Relaxed structures from a DFT study of these cases:
- an O vacancy with added H near the interface of SiO2 on the polar faces of GaN
- an O vacancy near the interface of SiO2 on the polar faces of GaN

They can include metastable forms and reference structures, such as a clean host or a free molecule. Learned potentials proposed many of the starting structures, and made any amorphous part.

A periodic cell (Ga79H7N75O72Si33, charge -1), relaxed in HSE06:
266
Lattice="11.4786 0 0 -0.4415 11.4701 0 0.483 -0.349 25.1699" pbc="T T T"
N 2.303 8.864 0.433
N 8.459 7.223 0.506
N 4.601 11.132 0.602
N 9.389 4.197 0.692
N 6.254 4.892 0.733
N 3.23 5.745 0.707
N 0.123 6.489 0.718
N 5.413 8.031 0.684
N 1.897 0.472 0.848
N 1.019 3.479 0.847
N 10.716 9.578 0.823
N 7.727 10.37 0.843
N 10.322 1.2 0.903
N 7.208 1.938 0.889
N 4.123 2.732 0.956
Ga 4.077 9.366 1.219
Ga 8.02 5.445 1.261
Ga 1.887 7.074 1.262
Ga 10.263 7.75 1.257
Ga 7.203 8.565 1.328
Ga 1.034 10.102 1.324
Ga 6.765 0.13 1.389
Ga 3.726 0.896 1.356
Ga 8.987 2.446 1.437
Ga 2.776 4.005 1.431
Ga 11.131 4.749 1.367
Ga 5.006 6.216 1.363
Ga 0.572 1.715 1.502
Ga 5.892 3.198 1.519
Ga 9.463 10.901 1.495
N 8.081 5.504 3.244
N 1.917 7.058 3.233
N 10.271 7.787 3.237
N 4.109 9.329 3.208
N 6.775 0.131 3.339
N 3.696 0.898 3.324
N 11.166 4.733 3.316
N 5.007 6.265 3.297
N 7.211 8.546 3.271
N 1.039 10.08 3.274
N 0.603 1.684 3.413
N 8.974 2.446 3.38
N 5.894 3.197 3.425
N 2.789 3.987 3.358
N 9.438 10.854 3.41
Ga 3.235 5.783 3.938
Ga 0.143 6.535 3.901
Ga 8.529 7.269 3.933
Ga 5.434 8.059 3.915
Ga 2.367 8.825 3.926
Ga 1.932 0.384 3.972
Ga 10.31 1.177 4.026
Ga 7.218 1.909 4.013
Ga 4.11 2.687 3.995
Ga 1.022 3.48 3.994
Ga 9.395 4.245 3.965
Ga 6.337 5.004 3.971
Ga 10.763 9.551 3.953
Ga 7.658 10.324 3.974
Ga 4.566 11.089 3.956
N 1.927 0.381 5.915
N 7.22 1.917 5.942
N 4.121 2.693 5.933
N 1.032 3.464 5.916
N 9.405 4.239 5.908
N 6.341 5.002 5.907
N 3.259 5.775 5.872
N 0.165 6.536 5.861
N 8.542 7.276 5.888
N 5.459 8.053 5.872
N 2.381 8.834 5.873
N 10.782 9.564 5.898
N 7.672 10.324 5.919
N 4.583 11.095 5.904
N 10.322 1.163 5.959
Ga 2.796 3.999 6.529
Ga 11.186 4.746 6.513
Ga 1.944 7.052 6.511
Ga 10.308 7.797 6.537
Ga 6.79 0.129 6.57
Ga 3.69 0.892 6.551
Ga 0.625 1.671 6.573
Ga 8.988 2.442 6.56
Ga 5.902 3.215 6.552
Ga 8.088 5.507 6.582
Ga 5.02 6.272 6.552
Ga 7.221 8.546 6.562
Ga 4.143 9.316 6.558
Ga 1.054 10.078 6.592
Ga 9.451 10.826 6.557
N 2.79 4.013 8.449
N 11.191 4.741 8.437
N 1.981 7.065 8.434
N 6.815 0.133 8.514
N 3.698 0.894 8.484
N 0.65 1.669 8.515
N 8.997 2.431 8.487
N 5.91 3.219 8.492
N 8.079 5.497 8.539
N 5.039 6.261 8.495
N 10.309 7.803 8.483
N 7.238 8.541 8.515
N 4.172 9.316 8.497
N 9.477 10.81 8.495
N 1.067 10.077 8.558
Ga 4.106 2.72 9.037
Ga 0.214 6.536 9.005
Ga 10.339 1.143 9.101
Ga 7.227 1.936 9.137
Ga 1.04 3.486 9.125
Ga 9.439 4.218 9.11
Ga 3.268 5.775 9.147
Ga 4.592 11.104 9.142
Ga 1.96 0.392 9.219
Ga 6.307 4.982 9.23
Ga 8.563 7.27 9.166
Ga 5.469 8.028 9.181
Ga 2.425 8.812 9.202
Ga 10.786 9.554 9.228
Ga 7.716 10.328 9.151
N 4.058 2.759 10.916
N 0.279 6.547 10.873
N 10.349 1.119 10.988
N 9.44 4.212 11.03
N 7.219 1.95 11.092
N 1.003 3.517 11.066
N 3.291 5.778 11.059
N 5.51 7.999 11.123
N 2.496 8.825 11.14
N 7.755 10.315 11.096
N 4.608 11.152 11.068
N 2 0.4 11.226
N 6.271 4.939 11.247
N 8.578 7.242 11.164
N 10.811 9.497 11.235
Ga 11.184 4.85 11.591
Ga 6.848 0.156 11.672
Ga 3.804 1.025 11.661
Ga 0.603 1.712 11.692
Ga 9.036 2.416 11.661
Ga 5.78 3.095 11.704
Ga 2.781 4.019 11.73
Ga 8.086 5.409 11.747
Ga 10.415 7.619 11.657
Ga 7.258 8.548 11.68
Ga 1.975 7.025 11.767
Ga 9.508 10.863 11.83
Ga 4.956 6.272 11.925
Ga 4.25 9.35 11.869
Ga 1.14 10.031 11.864
O 10.675 5.991 13.083
O 4.901 2.006 13.187
H 2.805 3.956 13.258
H 1.759 6.839 13.272
O 9.163 2.206 13.433
H 6.877 8.749 13.44
O 6.38 11.25 13.443
O 0.334 1.758 13.461
O 8.217 5.272 13.539
O 1.247 9.601 13.627
O 9.649 11.202 13.623
O 4.746 6.47 13.774
Si 5.678 9.869 13.821
Si 10.362 1.286 14.03
Si 9.62 5.56 14.255
Si 4.887 2.366 14.787
O 6.009 3.547 14.922
Si 2.12 9.413 14.941
O 3.071 8.097 14.979
Si 3.849 6.678 15.109
O 3.055 10.751 15.084
O 10.114 4.334 15.153
O 9.51 6.868 15.226
O 3.445 2.893 15.289
O 2.764 5.463 15.282
O 5.459 9.921 15.427
O 10.459 1.695 15.617
O 5.269 1.081 15.699
O 0.927 3.52 15.848
Si 2.454 4.006 15.925
O 7.292 5.781 16.003
Si 4.374 11.023 15.977
Si 10.837 3.208 16.058
Si 6.721 4.254 16.191
O 1.238 9.343 16.275
Si 8.424 6.892 16.41
O 4.697 6.736 16.543
O 8.006 8.451 16.635
O 7.85 3.261 16.753
O 10.286 9.85 16.91
O 5.578 4.411 17.332
O 2.717 4.112 17.498
Si 0.283 9.53 17.521
Si 8.796 9.593 17.483
O 4.109 10.751 17.532
O 10.289 3.338 17.602
O 7.87 10.91 17.661
O 9.032 6.415 17.834
Si 5.203 5.902 17.86
Si 8.747 3.166 18.101
O 0.321 8.149 18.385
O 0.804 10.754 18.476
O 6.539 6.417 18.677
O 8.472 1.768 18.852
Si 2.706 4.841 18.912
Si 4.757 -0.193 19.045
Si 7.871 0.282 18.995
O 4.028 5.786 18.967
O 9.127 9.124 19.003
O 8.26 4.331 19.132
O 1.401 5.775 19.134
Si 8.065 5.939 19.05
O 6.285 0.276 19.183
O 3.865 1.141 19.26
Si 0.903 7.244 19.592
Si 1.077 -0.199 20.012
O 2.764 3.62 19.956
O 3.911 10.04 20.028
O 2.199 7.985 20.212
O 1.546 1.33 20.288
Si 3.01 2.066 20.286
Si 9.297 10.051 20.324
O 8.021 11.034 20.332
O 8.55 6.593 20.439
O 10.563 11.052 20.379
O 11.188 7.037 20.686
Si 2.758 9.325 20.923
O 1.526 10.368 21.009
Si 9.718 7.32 21.288
O 9.446 8.912 21.445
O 3.881 2.154 21.645
O 5.334 0.046 22.334
O 3.182 8.9 22.435
Si 4.798 1.482 22.779
O 9.612 6.741 22.817
O 5.702 8.974 23.407
O 6.01 2.264 23.523
O 4.93 4.513 23.48
O 11.054 4.609 23.531
O 1.098 7.657 23.538
O 9.8 2.239 23.609
O 8.36 4.4 23.629
O 2.334 5.061 23.553
O 1.124 1.185 23.736
O 6.962 6.578 23.658
O 7.787 -0.241 23.805
O 4.266 6.934 23.808
Si 2.278 8.699 23.786
O 8.304 8.65 23.825
Ga 5.599 10.717 23.777
O 9.906 10.659 23.823
O 3.694 1.047 23.948
Ga 0.764 5.899 23.931
Si 8.511 7.067 23.947
O 1.661 10.209 23.869
Si 9.794 3.775 24.041
Ga 6.598 4.011 23.951
Ga 10.86 0.896 24.105
Si 3.781 5.401 24.085
Si 5.728 7.577 24.09
Si 8.444 10.179 24.249
Si 2.317 0.283 24.266
H 7.671 1.55 25.035
H 1.509 3.072 24.997
H 11.145 9.347 24.978
H 4.684 2.394 25.112
